First-principles data

Compound; Space group; Case; Method; Remark; Result
(100) Pd4Sn surface; Fdd2, orthorhombic; thickness t = 9.6 Å; GGA-PBEsol; -; calculated band gap 0.00 eV
In2BNP2; P3m1; -; r²SCAN; -; electronic density of states near the Fermi level (within about 0.4 eV) 0.078 states/eV per atom
(10-10) ZrIrAs surface; P-62m, hexagonal; thickness t = 11.4 Å; r²SCAN; -; workfunction 3.64 eV
Pd5Bi2; P-1; -; HISS; -; electronic density of states near the Fermi level (within about 0.4 eV) 0.344 states/eV per atom
rhombohedral Bi2Te3; R-3m; sheet, 3 layers; r2SCAN+D3(BJ); -; "average nearest-neighbor distance 3.098 Å; height difference Δz between the highest and lowest atoms 28.54 Å; mean interlayer spacing ⟨d⟩ 10.51 Å"
B5P3AsSb; R3m, rhombohedral; point defect Ge(P) (site 3 of 3), 1 in every 12 substituted; r2SCAN+D3(BJ)-ATM+SOC; -; substitution energy 1.56 eV
CrCoB; Fmmm, orthorhombic; point defect Co(Cr)^×, pure-element reservoirs, 36-atom supercell; r²SCAN; doubtful; energy of formation -0.88 eV
BaTiV2O8; C2/m, monoclinic; -; HISS; -; "calculated width of the largest electronic gap close to EF 4.558 eV; calculated electronic gap between occupied and empty levels 4.558 eV"
(001) Ca4IrPt surface; C2/c, monoclinic; thickness t = 10.5 Å; MS-PBEl; -; workfunction 2.65 eV
MoPd5; -; thin (10-10)-oriented layer, thickness ≈ 8 Å, indexed as {11-20} in the underlying hexagonal cell, Pt substituted for the outermost Pd; WC; -; electronic density of states near the Fermi level (within about 0.2 eV) 1.114 states/eV per atom
La2Zn5Sn; P21/m, monoclinic; -; r²SCAN; -; electronic density of states near the Fermi level (within about 0.4 eV) 0.439 states/eV per atom
(11-20) BaCdOS surface; P63mc, hexagonal; thickness t = 10.4 Å; GGA-PBEsol; -; γ_surf 0.56 J m-2
MgLa2SnO6; R-3, rhombohedral; -; HSE; -; "lattice parameter a 5.699 Å; unit-cell edge length c 13.68 Å; ρ 6.691 g/cm3; average nearest-neighbor distance 2.114 Å; smallest interatomic separation 2.049 Å"
ordered Mg0.5Cd1.5TaPd9; I4mm, tetragonal; -; MACE-MPA-0 (machine-learned potential); -; formation energy -0.41 eV per atom
cubic TiS2; Fd-3m; Ba substituting for Ti, 1 in 16; r2SCAN+SOC; doubtful: it includes the strain energy of another functional's geometry; substitution energy 2.51 eV
Cs2NbBr2I4; I4/mmm, tetragonal; point defect Br(i)^×, 36-site supercell; r²SCAN; -; largest host-atom relaxation distance 1.491 Å